Calculated properties

RPBE//r²SCAN+rVV10 predicts that the reaction NH2(g) + H* → NH3(g) (abstraction by a radical) at a surface N adatom on H-covered InN(0001)-2×2 with N adatoms (1.30 nm² cell) (remark: not checked against measurements; the surface has already gained unpaired spins) has an adsorption energy before reaction (negative if bound) of -0.83 eV.

DFT (r2SCAN) gives Cl bound to the C vacancy in NbC [Fm-3m, no. 225] (remark: not checked against measurements; the small cell strains the interstitial, raising its energy) a log10 of the vacancies per host atom needed to trap half of the Cl (100 °C) of -65.5, a log10 of the vacancies per host atom needed to trap half of the Cl (400 °C) of -35.6 and a log10 of the vacancies per host atom needed to trap half of the Cl (800 °C) of -21.8.

ωB97X-D3(BJ) gives the gas-phase reaction Hf(N(CH3)2)4 + Si(NH2)4 → Hf(N(CH3)2)3(NH2) + Si(NH2)3(N(CH3)2) (second reactant: a molecular model of an amino group; surface modeled: silicon nitride) a Hf-N distance (new bond in the first product) of 2.07 Å, a Hf-N Mayer bond order (new bond in the first product) of 1.08, a Hirshfeld charge on the Hf in the first product of 0.71 e, a Si-N distance (new bond in the second product) of 1.72 Å, a Si-N Mayer bond order (new bond in the second product) of 1.11 and a Hirshfeld charge on the Si in the second product of 0.47 e.

ωB97M-V//r²SCAN+rVV10 predicts that Ta(NtBu)(NEt2)3 adsorbed on bare hexagonal La2O3(0001) (coverage 0.62 per nm², intact) (remark: not checked against measurements) has an adsorption energy (negative if bound) of -1.99 eV.

RPBE//rev-vdW-DF2 gives splitting of Ir(CH<sub>2</sub>CHCH)* into Ir* and CH<sub>2</sub>CHCH* on Si-terminated IrSi(011), indexed with b < a < c, precovered by 15.3 Si per square nanometre (simulation cell of 1.57 nm² in the surface plane) (remark: the surface itself rearranges; the layer is metastable; the barrier may be too low, as DFT didn't follow the whole path) an energy of the transition state less that on the clean surface, both relative to the gas of -2.29 eV.

transition-state theory on rev-vdW-DF2//r²SCAN+rVV10 predicts that the ligand transfer F* + SiCl4 → Cl* + SiFCl3, which hands Cl to a top In atom (originally bonded to 3 O and 3 F) on fluorinated bixbyite In<sub>2</sub>O<sub>3</sub>(111) with 3.4 F/nm² (lateral cell area of 1.78 nm²) (remark: r2SCAN+rVV10 missed its lab check on barriers; the reagent may bind far more strongly at the surface's O) has a log10 of the rate constant of crossing the barrier in s⁻¹ (from the adsorbed state, 150 °C) of 1.5, a log10 of the rate constant of crossing the barrier in s⁻¹ (from the adsorbed state, 250 °C) of 3.4 and a log10 of the rate constant of crossing the barrier in s⁻¹ (from the adsorbed state, 350 °C) of 4.7.

harmonic transition-state theory on RPBE//rev-vdW-DF2 predicts that the elementary step SiHCl<sub>3</sub>* → SiHCl<sub>2</sub>* + Cl* on NiSi<sub>2</sub>(111) (Si termination) with CH<sub>2</sub>CHCH<sub>2</sub> pre-adsorbed at 5.2 per nm² (simulation cell of 1.15 nm² in the surface plane) (remark: the surface itself rearranges; the layer has a lower arrangement that the search missed; the search may have missed a lower arrangement of the layer; the barrier may be too low, as DFT didn't follow the whole path) has a log10 of the backward rate constant in s⁻¹ (300 °C, per site at unit coverages) of 1.3.

r²SCAN on r²SCAN+rVV10 geometries gives a surface Cu atom (bonded to H and 9 Cu; level with the adsorbate-free surface's top heavy atom; one of 2 alike) beside the adsorbed product of the step NH2* → NH* + H* (earlier: NH2 is adsorbed alone) on bare Cu(111) slab (surface coverage 1.14 nm⁻²) (remark: the product may have lower forms) a Bader charge of Cu (ground state) of 0.07 e and a Bader charge of Cu (with the core hole, counting its charge) of 0.55 e.